formula; space group; method; maximum atomic magnetic moment μ_max [μB]; magnetic polarization J [T]; absolute spin polarisation at the Fermi level [%]; magnetic energy difference ΔE = E_other − E_FM (lowest-energy other order) [meV per magnetic atom]
UHfTc2; Fm-3m; GGA-PBE; 1.22; 0.21; 71; 4.3